DFT results

Task: estimate the HSE06 hybrid DFT result for a (111) slab of Cu2S2Se2SiZn [Fmm2, #42] (half a layer of Zn termination above Se, from the bulk band edges).
Answer: VBM depth below vacuum 5.22 eV

Task: estimate the HSE06 hybrid DFT result for a (001) slab of Bi2ClInS4 [C2/m, #12] (half a layer of Cl termination above S, from the bulk band edges).
Answer: VBM depth below vacuum 7.43 eV